DFT results

With PBEsol, we obtain for tetragonal intermetallic LaSc4 (I4/mmm, no. 139) (uniaxial strain ∥ [001]: -1.2%) an average volume per atom of 25.6 Å³ per atom.